Computed values

Within r²SCAN, trigonal LuAu2AgGa2 intermetallic (space group P-3m1) is found to have a formation energy of -0.49 eV/atom. In experiments on Ag2ZnGeS4 (phase not stated), the formation enthalpy is -449.2 kJ/mol, or -0.582 eV/atom (298 K). stannite Ag2ZnGeS4 was studied in MACE-MPA-0 (machine-learned potential), where its formation energy equals -0.36 eV/atom. Within PET-OMat-S+D3(BJ) (machine-learned potential), orthorhombic Cd6S5Se (space group C222) is found to have a formation energy of -0.66 eV/atom. tetragonal Pt2AgGa intermetallic (space group P4/mmm) was studied in GGA-PBEsol, where its formation energy equals -0.40 eV/atom. Within GGA-PBEsol, orthorhombic AgBiSF2 (space group Cmcm) is found to have a formation energy of -1.32 eV/atom. monoclinic Li2InAlS2Se2 (space group C2) was studied in r²SCAN, where its formation energy equals -1.24 eV/atom. Within r²SCAN, hexagonal copper silicide (Cu5Si) (space group P-62m) is found to have a formation energy of -0.05 eV/atom. Within PET-MAD-S 1.6+D3(BJ) (machine-learned potential), monoclinic SbGa3Se4Te2 (space group Cm) is found to have a formation energy of -0.44 eV/atom. Within MACE-MPA-0 (machine-learned potential), orthorhombic barium iridium oxide (BaIrO2) (space group Cmcm) is found to have a formation energy of -1.62 eV/atom. Within PET-OMat-S (machine-learned potential), Nb2CrZn (space group P4/mmm) is found to have a formation energy of 0.04 eV/atom. Within LDA, trigonal scandium silver indium oxide (ScAg2InO4) (space group P-3m1) (remark: doubtful: it includes the strain energy of another functional's geometry) is found to have a formation energy of -1.90 eV/atom. triclinic Al4Te4BrClI2 (space group P1) was studied in MACE-MPA-0+D3(BJ) (machine-learned potential), where its formation energy equals -0.77 eV/atom. tetragonal scandium magnesium antimonide (ScMg2Sb) (space group P4/mmm) was studied in r²SCAN, where its formation energy equals -0.42 eV/atom. Within LDA, tetragonal PdCu4 intermetallic (space group I4/m) is found to have a formation energy of -0.06 eV/atom. In the lab, BeS (sphalerite, F-43m) shows a formation enthalpy of -56.1 kcal/mol (powder). rock salt BeS was studied in r²SCAN, where its formation energy equals -0.62 eV/atom. Within r²SCAN, Mg2HgSn (space group Fm-3m) is found to have a formation energy of -0.15 eV/atom. orthorhombic Cu2ZnSnSe2S2 (space group Pmn2_1) was studied in r²SCAN, where its formation energy equals -0.52 eV/atom. Within MS-B86bl, scheelite-type NaBiW2O8 (space group I-4) is found to have a formation energy of -1.81 eV/atom. rhombohedral HfCuNi3Zn intermetallic (space group R3m) was studied in r²SCAN, where its formation energy equals -0.33 eV/atom. tetragonal ZrV2Ga4 intermetallic (space group I4/mmm) was studied in r²SCAN, where its formation energy equals -0.47 eV/atom. Within GGA-PBEsol, orthorhombic cadmium aluminum boride (CdAlB4) (space group Immm) is found to have a formation energy of 0.29 eV/atom. Within rev-vdW-DF2, monoclinic Sc6SnSi2Te3 (space group C2/m) (remark: doubtful: it includes the strain energy of another functional's geometry) is found to have a formation energy of -0.95 eV/atom. cubic potassium silver hafnium selenide (KAg3HfSe4) (space group P-43m) was studied in r²SCAN, where its formation energy equals -0.84 eV/atom. Within r²SCAN, Sr2Au4ZnAgAl4 (space group C2/m) is found to have a formation energy of -0.55 eV/atom. Within SevenNet-0 (machine-learned potential), tetragonal Hf4SiP (space group I422) is found to have a formation energy of -0.88 eV/atom. triclinic ZnInGaS3Te (space group P1) was studied in SOGGA (remark: doubtful: it includes the strain energy of another functional's geometry), where its formation energy equals -0.55 eV/atom. rhombohedral gallium aluminum antimonide (GaAl6Sb7) (space group R3m) was studied in GGA-PBEsol, where its formation energy equals -0.12 eV/atom. Pt5Pd (space group P4/mmm) was studied in MS1, where its formation energy equals -0.02 eV/atom. Within WC, orthorhombic Ba3GeS3O2 (space group Cmm2) (remark: doubtful: it includes the strain energy of another functional's geometry) is found to have a formation energy of -1.93 eV/atom. Pt2SSe3 (space group P-3m1) was studied in r2SCAN+rVV10, where its formation energy equals -0.46 eV/atom. monoclinic Cd3HgZn2TeSe5 (space group Cm) was studied in r²SCAN, where its formation energy equals -0.65 eV/atom. Y4Te3S4 (space group C2/m) was studied in LDA (remark: doubtful: it includes the strain energy of another functional's geometry), where its formation energy equals -1.81 eV/atom.